DFT results

r2SCAN gives TiNi3Ga2 (P-3m1) a states at the Fermi level of 0.60 per eV per atom.
r²SCAN+U predicts that CoPdRh2O6 (Cmmm) has a states at the Fermi level per eV per atom of its element (Co 3d) of 0.049, a states at the Fermi level per eV per atom of its element (Pd 4d) of 0.56, a states at the Fermi level per eV per atom of its element (Rh 4d) of 1.19 and a states at the Fermi level per eV per atom of its element (O 2p) of 0.31.
r²SCAN+rVV10 predicts that Hg2TeI (Ima2) has a states at the Fermi level of 0.091 per eV per atom.
r2SCAN gives La2NiZn3Ge4 (P-4m2) a plasma frequency of 4.27 eV, a rms Fermi velocity of 6.31 ×10⁵ m/s, a resistivity times mean free path of 19.3 ×10⁻¹⁶ Ω m², a lowest plasma frequency of 2.31 eV, a highest plasma frequency of 4.96 eV and a resistivity times mean free path along best axis of 15.0 ×10⁻¹⁶ Ω m².
r2SCAN gives Mg6IrIn2 (P-62m) a unscreened plasma energy of free electrons of 5.07 eV, a least unscreened plasma energy over polarisations of 4.89 eV, a lowest plasmon of 11.74 eV, a plasmonic quality −ε1/ε2 at 633 nm of 0.61, a sunlight absorbed by an opaque piece of 29 % and a daylight through a 10 nm film of 20 %.
r2SCAN gives Rb5CuO2(CO3) (Pmm2) a nearest neighbours (C–O) of 1.30 Å, a nearest neighbours (Cu–O) of 1.79 Å and a nearest neighbours (Rb–O) of 2.74 Å.
r2SCAN predicts that ScHf2As3 (C2/m) has a band centre from the Fermi level (filled shells, As 4p) of -3.62 eV.
r²SCAN+rVV10 gives LaGaPo2 (R-3m) a theoretical least direct gap with spin-orbit coupling of 1.05 eV.
r2SCAN predicts that TaMn2Pt3 (P4/mmm) (remark: metallic, and in good metals electrons carry most of the heat) has a bulk over shear modulus of 1.95, a longitudinal sound speed of 4.61 km/s, a transverse sound speed of 2.54 km/s, a mean sound speed of 2.83 km/s, a Debye temperature of 341 K and a minimum lattice thermal conductivity of 0.88 W/(m K).
r2SCAN predicts that ScNiGe3 (Cmmm) has an interband ε2 (0.5 eV) of 33, an interband ε2 (0.75 eV) of 25, an interband ε2 (1 eV) of 22, an interband ε2 (1.25 eV) of 29, an interband ε2 (1.5 eV) of 29 and an interband ε2 (2 eV) of 26.
r2SCAN predicts that LaMn2P2 (I4/mmm) has a states at the Fermi level of 0.45 per eV per atom.
r2SCAN predicts that Y2Ni3P4 (P-4m2) has an absorption of a small sphere in water (400 to 700 nm) of 15 μm²/μm³ and an absorption of a small sphere in water (700 to 1350 nm) of 7.0 μm²/μm³.
r2SCAN predicts that Y2MnSn2 (C2/m) has a resistivity times mean free path along worst axis of 103 ×10⁻¹⁶ Ω m².
r2SCAN predicts that Ca2Ni3 (Cmce) has a states at the Fermi level per eV per atom of its element (Ca 3d) of 0.14 and a states at the Fermi level per eV per atom of its element (Ni 3d) of 0.56.
r2SCAN gives ordered ZnSe0.75S0.25 (P-43m) a mean Bader charge (Zn) of 0.87 e, a mean Bader charge (Se) of -0.84 e and a mean Bader charge (S) of -0.96 e.
r2SCAN predicts that Sr2Cu4GeSi3 (P-4m2) has a formation energy of -0.3 eV/atom.
r²SCAN+rVV10 predicts that RbCuRhCl6 (C2) has an electron density of states mass of 10 m_e, an effective density of conduction states at 300 K of 8e+20 per cm³, a distance to the next conduction band of its spin of 1.31 eV, a distance to the conduction bottom of the other spin of 1.34 eV, a hole mass of 11 m_e and a hole density of states mass of 5.1 m_e.
r²SCAN+U predicts that Hg2CrPaO6 (R-3) has a mean Bader charge (Hg) of 1.02 e, a mean Bader charge (Cr) of 1.93 e, a mean Bader charge (Pa) of 2.94 e and a mean Bader charge (O) of -1.15 e.
r²SCAN+rVV10 predicts that ThI2Cl2 (C2/m) has an electron mass within layers of 5.7 m_e, an electron density of states mass of 5.1 m_e, an effective density of conduction states at 300 K of 2.9e+20 per cm³, a distance to the next conduction band of 0.17 eV, a hole mass of 2.3 m_e and a hole mass within layers of 1.9 m_e.
r2SCAN predicts that YbAgSb (Pnma) has a mean Bader charge (Yb) of 1.37 e, a mean Bader charge (Ag) of -0.29 e and a mean Bader charge (Sb) of -1.09 e.
r2SCAN predicts that FeCoIr2Be2Si2 (P-4m2) has a nearest neighbours (Fe–Be) of 2.39 Å, a nearest neighbours (Fe–Si) of 2.39 Å, a nearest neighbours (Ir–Be) of 2.39 Å, a nearest neighbours (Ir–Si) of 2.39 Å and a nearest neighbours (Co–Si) of 2.42 Å.
r2SCAN gives TiRh (P4/mmm) an interband ε2 (0.5 eV) of 42, an interband ε2 (0.75 eV) of 32, an interband ε2 (1 eV) of 25, an interband ε2 (1.25 eV) of 30, an interband ε2 (1.5 eV) of 30 and an interband ε2 (2 eV) of 20.
r2SCAN predicts that K2ThMo3O12 (C2/c) has an energy above hull of 0.0 meV/atom, a cohesive energy of 5.82 eV/atom, a density of 4.72 g/cm³ and a formation energy with spin-orbit coupling of -2.567 eV/atom. Experiment gives it a density of 4.75 g/cm³ (monoclinically distorted scheelite, from lattice constants, X-ray).
r2SCAN predicts that Cs2Tl3Bi (C2/c) has a mean Bader basin volume (Cs) of 45.0 Å³, a mean Bader basin volume (Tl) of 43.0 Å³ and a mean Bader basin volume (Bi) of 50.2 Å³.
r2SCAN gives Fe4P3 (C2/m) a volume of 12 Å³/atom.
r2SCAN gives MnPtAl (P63/mmc) a colour CIELAB (L*) of 79, a colour CIELAB (a*) of 0.00, a colour CIELAB (b*) of 6 and a colour CIELAB (C*) of 6.
r²SCAN+SOC predicts that SrGeTe3 (P21/c) has a valence spin splitting of 0.00 meV, a valence spin splitting coefficient α of 0.00 eV Å, a conduction spin splitting of 0.00 meV and a conduction spin splitting coefficient α of 0.00 eV Å.
r2SCAN gives Y2NiCuC (P4/mmm) an electrons per atom (filled shells, C 2p) of 3.5 and a band centre from the Fermi level (filled shells, C 2p) of -3.62 eV.
r2SCAN predicts that Ba4AgIn (C2/c) has a resistivity times mean free path along worst axis of 69.3 ×10⁻¹⁶ Ω m².
r2SCAN predicts that Hf2VFe5B2 (P4/mbm) has a states at the Fermi level per eV per atom of its element (Hf 5d) of 0.12, a states at the Fermi level per eV per atom of its element (V 3d) of 0.17, a states at the Fermi level per eV per atom of its element (Fe 3d) of 0.54 and a states at the Fermi level per eV per atom of its element (B 2p) of 0.073.
r2SCAN predicts that YCoRh2C (P4/mmm) has a volume of 14 Å³/atom.
r2SCAN gives LaCoAl4 (Pmma) a plasma frequency of 1.66 eV, a rms Fermi velocity of 3.17 ×10⁵ m/s, a resistivity times mean free path of 64.9 ×10⁻¹⁶ Ω m², a lowest plasma frequency of 1.48 eV, a highest plasma frequency of 1.88 eV and a resistivity times mean free path along best axis of 56.3 ×10⁻¹⁶ Ω m².